Formula	Method	Remark	Result
amorphous (ZnO)0.773(In2O3)0.135(Al2O3)0.092	DFT (r2SCAN)	a learned potential made the glass	low-frequency dielectric constant 12.2
amorphous (SiO2)0.93(MgO)0.07	DFT (r2SCAN)	a learned potential made the glass	low-frequency dielectric constant 4.03
amorphous (HfO2)0.969(Ta2O5)0.031	r2SCAN with HSE06's shift	a learned potential made the glass	calculated Tauc bandgap Eg 5.25 eV; refractive index (633 nm) 2.108
amorphous (SiO2)0.785(ZnO)0.168(B2O3)0.047	r2SCAN with HSE06's shift	a learned potential made the glass	calculated Tauc bandgap Eg 5.54 eV; refractive index (633 nm) 1.517
amorphous In2O3–Ga2O3 (61 mol% In2O3, 39 mol% Ga2O3)	r2SCAN+rVV10	a learned potential made the glass	mass density (ρ) 6.339 g/cm3; elastic modulus 118 GPa; mean cation coordination number 5.27; mean bond distance 2.068 Å; energy of formation ΔEf -1.87 eV per atom
amorphous (Al2O3)0.355(SiO2)0.582(La2O3)0.064	DFT (r2SCAN)	a learned potential made the glass	calculated energy gap including band tails 4.10 eV
amorphous Si0.75Ba0.15Al0.1O1.4N0.267	r2SCAN+rVV10	a learned potential made the glass	mass density (ρ) 3.059 g/cm3; elastic modulus 84.9 GPa; mean cation coordination number 4.59; mean bond distance 1.975 Å; energy of formation ΔEf -2.74 eV per atom
amorphous Ge23Sb18Si18Se41	DFT (r2SCAN)	a learned potential made the glass	low-frequency dielectric constant 14.8